Within DD-r2SCAN, a Si-for-Y substitution adjacent to a Hf-for-Y substitution in cubic yttrium sesquioxide in Ia$\bar{3}$, no. 206 (ground-state configuration in each charge state) (remark: the pair may not be bound; not checked against measurements) is found to have a ΔV$_{rel}$ (q = +2, E$_F$ = E$_V$) of -19.8 Å^3, a defect relaxation volume in charge state +2 at E$_F$ = E$_{CBM}$ of -10.5 Å^3, a min. slope of formation energy vs. (001) biaxial tensile strain across orientational variants of the defect, q = +2, E$_F$ = VBM of 145 meV/%, a maximum dE_f/dε over defect orientations for biaxial tensile strain in the (001) plane, q = +2, E$_F$ at the VBM of 218 meV/%, a minimum ∂E$_{form}$/∂ε over orientations, uniaxial tension along [110] with lateral relaxation, charge state +2, Fermi level at E$_v$ of 27 meV/% and a max. dE_f/dε over orientations (uniaxial stress ∥ [110], tensile ε > 0, q = +2, E$_F$ = E$_{VBM}$) of 106 meV/%.